At the PBEsol on HSE06 geometries level, an O vacancy with added F (charge +1; 2.3 Å into the amorphous InGaZnO4 from the interface; nearest its centre are F at 0.0 Å, Ga at 1.9 Å and Zn at 2.1 Å) in a stack of amorphous Al2O3/amorphous InGaZnO4 heterostructure (remark: atoms' shifts narrowly missed their lab check; one small model of the interface) shows an initial-state shift in the 2p binding energy of one zinc atom caused by the defect centered 3.3 Å away of 0.26 eV and a defect-induced initial-state O 1s binding-energy shift averaged over 2 atoms 3.4 Å from the defect center of 0.26 eV.